Computed values

Task: estimate the rev-vdW-DF2//r2SCAN+rVV10 result for the reaction Sc(C2H5)* + F* + Zn(C2H5)2(g) → Sc(C2H5)2* + ZnF(C2H5)(g) at a top Sc atom (originally bonded to 5 F) on ScF3(100) at its fivefold site (1.62 nm² cell) (remark: not checked against measurements; includes a rearrangement of the surface).
Answer: energy of reaction for ligand uptake 1.22 eV

Task: estimate the r2SCAN+rVV10 result for the reaction Zr(OH)2* + F* + H2O(g) → Zr(OH)3* + HF(g) at the added Zr atom (originally bonded to 6 F) on β-ZrF4(100) with one added ZrF4 unit (1.54 nm² cell) (remark: not checked against measurements).
Answer: energy of reaction for ligand uptake 0.28 eV

Q: What does r2SCAN+rVV10 give for the reaction Co(hfac)* + Hhfac(g) → Co(hfac)2* + 0.5 H2(g) at the added Co atom (originally bonded to 3 Co) on Co(0001) with one atom added on the surface (1.31 nm² cell) (remark: not checked against measurements; a state may be metastable; crowded by its periodic images)?
A: The energy of reaction for ligand uptake is -2.72 eV.

Task: estimate the rev-vdW-DF2//r2SCAN+rVV10 result for the reaction Fe(HCOO)* + HCOOH(g) → Fe(HCOO)2* + H* (on O) at a top Fe atom (originally bonded to 5 O) on α-Fe2O3 (01-12), clean surface (1.35 nm² cell) (remark: not checked against measurements; a state may be metastable).
Answer: energy of reaction for ligand uptake -1.11 eV

Q: What does HSE06-D3(BJ)//r2SCAN+rVV10 give for the reaction Zn* + F* + HBr(g) → ZnBr* + HF(g) at the added Zn atom (originally bonded to 5 F) on ZnF2(110) with one added ZnF2 unit (1.65 nm² cell) (remark: not checked against measurements)?
A: The energy of reaction for ligand uptake is -0.73 eV.

Q: What does HSE06-D3(BJ)//r2SCAN+rVV10 give for the reaction Cu(acnac)* + Hacnac(g) → Cu(acnac)2* + H* (on O) (acnac = 4-iminopent-2-en-2-olate) at a top Cu atom (originally bonded to 3 O) on bare (111) facet of CuO (1.39 nm² cell) (remark: not checked against measurements; a state may be metastable; another spin state is close in energy; includes a change of distant moments; its electronic state is in doubt; r2SCAN+rVV10 distorts this crystal's cell)?
A: The energy of reaction for ligand uptake is -0.90 eV.

Q: What does HSE06-D3(BJ)//r2SCAN+rVV10 give for the reaction Ga(acnac)* + Cl* + Hacnac(g) → Ga(acnac)2* + HCl(g) (acnac = 4-iminopent-2-en-2-olate) at a top Ga atom (originally bonded to 3 N and 2 Cl) on GaN(0001) with Cl at three quarters of a monolayer relative to the top Ga layer (1.05 nm² cell) (remark: not checked against measurements; a state is an ion pair, not a neutral adsorbed molecule; a state may be metastable; crowded by its periodic images; the polar slab has an unscreened field)?
A: The energy of reaction for ligand uptake is 2.69 eV.

Task: estimate the r2SCAN+rVV10 result for the reaction Hf* + F* + Hacac(g) → Hf(acac)* + HF(g) at a top Hf atom (originally bonded to 6 F; already out on the surface, 6.3 Å from its lattice site) on fluorinated (-111) surface of monoclinic HfO2 with 18.3 F atoms per nm² (in a rebuilt form of the surface, 1.31 nm² cell) (remark: not checked against measurements; the surface has many rebuilt forms, and lower ones may exist; the surface is metastable, as it has a lower form).
Answer: energy of reaction for ligand uptake -1.07 eV